Computed values

DFT (PBEsol) run on MnNi [P2/m, No. 10] (remark: doubtful) finished: unit-cell edge length a = 4.300 Å, lattice parameter b = 2.492 Å, c lattice constant = 6.068 Å, calculated density = 8.706 g/cm3, mean nearest-neighbour distance = 2.463 Å, avg. distance from Mn to its 12 NNs = 2.484 Å
DFT (r2SCAN) run on AgInHfS3 [Cmcm] finished: unit-cell edge length a = 3.637 Å, lattice parameter b = 15.29 Å, c lattice constant = 10.01 Å, calculated density = 5.937 g/cm3, mean nearest-neighbour distance = 2.540 Å, shortest interatomic distance d_min = 2.491 Å